Computed values

DFT-PBEsol gives the band of the wag of GeH2 bonded to Ge and Si (one mode per cell) at the reacting site after the step Ge2H6(g) → Ge2H5* + H* (at neighbouring atoms of two dimers in one row (bare Si and bare Si)) on clean Si(001)-(2×1) surface (2.4 nm² per periodic cell) (remark: the product may have lower forms) a harm. freq. of 570 cm⁻¹.
rev-vdW-DF2 predicts that the band of the skeletal bend at Mo bonded to three N and O (mixed with the skeletal bend at C bonded to three C and N; the lower in wavenumber of 2 such; 2 modes per cell) at the reacting site after the step O-H* + Mo(NtBu)2(NMe2)2 → O-Mo(NtBu)2(NMe2)* + HNMe2 on α-cristobalite SiO2(101) with 4.9 single silanols per nm² (1.6 nm² cell) (remark: such values missed their lab check in r2SCAN+rVV10; the product may have lower forms; less sure, as it couples to atoms that were held) has an intensity-weighted band centre (harmonic) of 513 cm⁻¹.